hybrid DFT (HSE06) run on beta-silicon nitride, Re atom occupying a Si lattice site, charge +1, spin 1, about Cs symmetry, nucleus: Re with 4 N at 1.85 to 1.94 Å, part of the defect and with the most spin (remark: transition-metal guests' couplings missed their lab check; the orbital term is left out, and may be large) finished: axial ¹⁸⁷Re hyperfine coupling b (A∥ = a + 2b) = 72.1 MHz